Calculated properties

| formula | space group | case | theory | ionization energy [eV] |
|---|---|---|---|---|
| ordered Sn0.5Ge0.5Se2 | - | 2D sheet | DFT (LDA) | 6.05 |
| HfSn2F8 | C2/m, No. 12 | 2D sheet, 2-layer slab | DFT-HSE06 | 7.18 |
| (110) ordered Ga0.4Al0.6N surface | I4/mmm, No. 139 | d_slab = 8.2 Å | DFT (LDA) | 4.76 |
| (10-10) Sc2S3 surface | R-3c, No. 167 | d_slab = 5.5 Å | r2SCAN+rVV10 | 6.97 |
| (11-20) In2ScN3 surface | P3m1, No. 156 | d_slab = 5.2 Å | AM05 | 4.25 |
| (11-20) Al3InAs3Sb surface | R3m, No. 160 | d_slab = 8.4 Å | SCAN+rVV10 | 5.30 |
| (110) ZrCuTlSe3 surface | Cmcm, No. 63 | d_slab = 11.0 Å | DFT-r2SCAN | 5.20 |
| (001) β-PbO2 surface | P42/mnm, No. 136 | d_slab = 3.4 Å | SCAN | 8.24 |